r²SCAN+U predicts that NiTi2(PO4)3 [R-3c] has an electrons per atom (filled shells, O 2p) of 5.0 and a band centre from the valence band top (filled shells, O 2p) of -5.74 eV. GW (G0W0@r²SCAN) predicts that Y6TeO12 [R-3] has a theoretical least direct gap of 5.64 eV, a quasiparticle weight at valence top of 0.78, a quasiparticle weight at conduction bottom of 0.82, a theoretical band gap with spin-orbit coupling of 5.50 eV and a theoretical least direct gap with spin-orbit coupling of 5.64 eV. r²SCAN+U gives strontium nickel zirconium oxide (Sr2NiZrO6) [Fm-3m] a mean electron mass of 0.47 electron masses. r²SCAN+U+rVV10 predicts that KCuSbI6 [C2] has an electrons per atom (filled shells, K 3p) of 6.0, a band centre from the Fermi level (filled shells, K 3p) of -13.95 eV, an electrons per atom (filled shells, Cu 3d) of 9.8, a band centre from the Fermi level (filled shells, Cu 3d) of -2.43 eV, an electrons per atom (filled shells, Sb 5s) of 1.8 and a band centre from the Fermi level (filled shells, Sb 5s) of -9.11 eV.